First-principles data

[MACE-MPA-0 (machine-learned potential)] monoclinic TiNb3 in P2/m, no. 10: frequency of the lowest Γ-point optical mode (negative values denote imaginary frequencies) = 107.8 1/cm
[PET-MAD-S 1.6 (machine-learned potential)] monoclinic Hf3SiSe8 in C2/m, no. 12: frequency of the lowest Γ-point optical mode (negative values denote imaginary frequencies) = -103.6 1/cm
[PET-OMat-S (machine-learned potential)] PbHgSSe in Pmm2: frequency of the lowest Γ-point optical mode (negative values denote imaginary frequencies) = -33.64 1/cm
[PET-OMat-S (machine-learned potential)] orthorhombic WMoCu5Ir in Amm2, no. 38: frequency of the lowest Γ-point optical mode (negative values denote imaginary frequencies) = 43.88 1/cm
[EAM (force field)] orthorhombic AuAg7 in Pmm2, no. 25: frequency of the lowest Γ-point optical mode (negative values denote imaginary frequencies) = 46.58 1/cm
[PET-OMAD-S (machine-learned potential)] monoclinic ordered Sn0.75Si0.75Ge0.5C in Cm, no. 8: frequency of the lowest Γ-point optical mode (negative values denote imaginary frequencies) = 19.80 1/cm
[PET-MAD-S 1.6+D3(BJ) (machine-learned potential)] tetragonal PbZnSnSe4 in I-4, no. 82: frequency of the lowest Γ-point optical mode (negative values denote imaginary frequencies) = 36.59 1/cm
[DFT-PBEsol] rock-salt vanadium carbide in Fm-3m, no. 225, +2% isotropic strain within the (001) plane: frequency of the lowest Γ-point optical mode (negative values denote imaginary frequencies) = 508.0 1/cm
[DFT-PBEsol] hexagonal HfNbN2 in P-6m2, no. 187, P = 10 GPa: frequency of the lowest Γ-point optical mode (negative values denote imaginary frequencies) = 155.1 1/cm
[MACE-MPA-0 (machine-learned potential)] LiAg2Al in P4/mmm, +1.5% biaxial strain in the (001) plane: frequency of the lowest Γ-point optical mode (negative values denote imaginary frequencies) = 77.32 1/cm
[DFT-PBEsol] AuCu3-type ThSn3 in Pm-3m, no. 221, -2% isotropic strain within the (001) plane: frequency of the lowest Γ-point optical mode (negative values denote imaginary frequencies) = 75.13 1/cm
[MACE-MPA-0 (machine-learned potential)] rhombohedral ordered CuTa0.5Nb0.5O3 in R3, no. 146 (remark: doubtful): frequency of the lowest Γ-point optical mode (negative values denote imaginary frequencies) = -37.99 1/cm
[DFT-PBE] tetragonal Hf3BC2 in I4/mmm, no. 139: frequency of the lowest Γ-point optical mode (negative values denote imaginary frequencies) = 123.0 1/cm
[DFT-PBE] In3PAs2 in P3m1, +1% uniaxial strain along [0001]: frequency of the lowest Γ-point optical mode (negative values denote imaginary frequencies) = 38.14 1/cm
[PET-OMat-S (machine-learned potential)] trigonal TiMoN2 in P3m1, no. 156: frequency of the lowest Γ-point optical mode (negative values denote imaginary frequencies) = 121.5 1/cm
[PBE+D3(BJ)] 1T-tantalum disulfide: frequency of the lowest Γ-point optical mode (negative values denote imaginary frequencies) = 226.7 1/cm